Simulation summary

LaAlS3 (R-3c) by WC (remark: doubtful: the cell is unstable against strain in DFT) → incompressibility 88 GPa
NbCu2 (P6/mmm) by DFT-HSE06 → calculated energy gap 0.00 eV